Simulation summary

[hybrid DFT (HSE06)] Ba2SrTiSn2O9 in P-3m1 (remark: doubtful: the cell and its end members may not have kept one structure): ΔE_mix vs. P-3m1 Ba3TiSn2O9 and P-3m1 Sr3TiSn2O9 = 3.144 meV atom⁻¹
[DFT-PBEsol] BaSr2TiSn2O9 in P3m1 (remark: doubtful: the cell and its end members may not have kept one structure): ΔE_mix vs. P-3m1 Ba3TiSn2O9 and P-3m1 Sr3TiSn2O9 = 1.611 meV atom⁻¹